Computed values

compound; space group; theory; formation energy [eV atom⁻¹]
Bi₆MoO₁₂; R3̄; r2SCAN+rVV10; -1.54